Computed values

According to PBE+D3(BJ), the (11-20) surface of GaAlNP (R3m) (8.7 Å film) (remark: doubtful: it includes the strain energy of another functional's geometry) has a surface energy γ of 0.6 J m⁻².
According to SCAN, a two-dimensional (2D) nanosheet of SnGeSe2 (#26) (1-layer slab) has an orientationally averaged effective hole mass (harmonic average) of 0.199 m0.
According to DFT (PBE), Mg4Ca2As3N (#8) has a formation energy from the elements of -0.8 eV atom⁻¹.
According to MEAM (force field), MoPt2-type Pt2V (001) (d_slab = 8.4 Å) has a surface energy γ of 2.9 J m⁻².
According to DFT (PBE), hafnium germanate (001) (#88) (d_slab = 5.3 Å) has a mean nearest-neighbour (NN) spacing of 1.857 angstrom, a distance between the top and bottom atomic planes of the slab of 4.417 angstrom and a minimum atomic pair distance r_min of 1.810 angstrom.
At the r2SCAN meta-GGA level, Zn4Se2TeS (#121) shows a volume of 23 Å3/atom.
At the r²SCAN+rVV10 level, a sulfur atom occupying an arsenic lattice site (site 4 of 5) in Al7P2As5 (#160) (on 1 of 15 sublattice sites) shows a calculated HOMO-LUMO energy gap ΔEHL of 0.000 eV.
According to DFT (PBEsol), the (100) facet of nickel gallium arsenide Ni2GaAs (#31) (d_slab = 5.1 Å) has a mean nearest-neighbour (NN) spacing of 2.311 angstrom, a distance between the top and bottom atomic planes of the slab of 3.565 angstrom and a minimum atomic pair distance r_min of 2.294 angstrom.
According to HSE06@PBE, Sb4SSe3Te2 (#8) has a calculated smallest direct gap of 0.695 eV.
At the DFT (PBE) level, a niobium atom occupying a tin lattice site (site 3 of 4) in Sn2S3Se (#1) (on 1 of 8 sublattice sites) (remark: doubtful: the moment doesn't fit the electron count, so bands are partly filled on this k-mesh) shows a total spin moment ms of the cell of 0.556 μ_B and a maximum site-projected spin moment of 0.251 μ_B.
At the DFT (PBE) level, In2PAs (110) (#122) (d_slab = 17.2 Å) shows a mean nearest-neighbour (NN) spacing of 2.594 angstrom, a distance between the top and bottom atomic planes of the slab of 15.59 angstrom and a minimum atomic pair distance r_min of 2.542 angstrom.
At the DFT (PBEsol) level, magnesium silicon nitride (#156) shows a volume of 11 Å3/atom.